Task: estimate the DFT-HSE06 result for the (100) surface of RuCuAl4 in P4/nbm (11.9 Å film) (remark: doubtful).
Answer: density of states within about 0.2 eV of the Fermi energy 0.310 states/eV per atom